At the r2SCAN meta-GGA level, Ba2Zn3InGe4 (space group P-4m2) shows an occupation n_5p per Ba atom of 6.0, a Ba 5p-band center vs. EF (occupied states) of -13.79 eV, an occupation n_3d per Zn atom of 10, a Zn 3d-band center vs. EF (occupied states) of -7.59 eV, an occupation n_5s per In atom of 1.2 and an In 5s-band center vs. EF (occupied states) of -6.36 eV. According to r2SCAN+rVV10, PtCs2Cl3F (space group Amm2, #38) has an occupation n_5p per Cs atom of 6.0, a DOS-weighted average of E − E_VBM over occupied Cs 5p states of -7.07 eV, an occupation n_5d per Pt atom of 8.5, a DOS-weighted average of E − E_VBM over occupied Pt 5d states of -1.41 eV, an occupation n_3p per Cl atom of 5.5 and a DOS-weighted average of E − E_VBM over occupied Cl 3p states of -2.67 eV. At the r2SCAN meta-GGA level, Al6Ga8Ag (space group P-3, #147) shows an occupation n_3p per Al atom of 1.9 and an Al 3p-band center vs. EF (occupied states) of -4.31 eV. According to r2SCAN+rVV10, TbAg3(CN)6·3H2O (space group P63/mcm, #193) has an occupation n_4d per Ag atom of 9.7, a DOS-weighted average of E − E_VBM over occupied Ag 4d states of -3.27 eV, an occupation n_5d per Tb atom of 1.3, a DOS-weighted average of E − E_VBM over occupied Tb 5d states of -4.90 eV, an occupation n_2p per C atom of 2.5 and a DOS-weighted average of E − E_VBM over occupied C 2p states of -3.73 eV. At the r2SCAN meta-GGA level, Al3Zn2Ag2 (space group C2/m, #12) shows an occupation n_4d per Ag atom of 9.8, an Ag 4d-band center vs. EF (occupied states) of -5.58 eV, an occupation n_3d per Zn atom of 10, a Zn 3d-band center vs. EF (occupied states) of -7.99 eV, an occupation n_3p per Al atom of 2.6 and an Al 3p-band center vs. EF (occupied states) of -4.00 eV. According to r2SCAN meta-GGA, Pd2ThGe2 (space group I4/mmm, #139) has an occupation n_6d per Th atom of 2.7, a Th 6d-band center vs. EF (occupied states) of -2.65 eV, an occupation n_5f per Th atom of 0.5, a Th 5f-band center vs. EF (occupied states) of -2.02 eV, an occupation n_4d per Pd atom of 9.2 and a Pd 4d-band center vs. EF (occupied states) of -3.55 eV. According to r2SCAN+rVV10, PtCOCl2 (space group P42/m, #84) has an occupation n_3p per Cl atom of 5.3 and a DOS-weighted average of E − E_VBM over occupied Cl 3p states of -2.98 eV. At the r2SCAN+rVV10 level, MgCeCl6 (space group C2/m, #12) shows an occupation n_5d per Ce atom of 1.9, an occupation n_4f per Ce atom of 1.0, a DOS-weighted average of E − E_VBM over occupied Ce 4f states of -0.89 eV, an occupation n_3p per Cl atom of 5.4 and a DOS-weighted average of E − E_VBM over occupied Cl 3p states of -1.35 eV.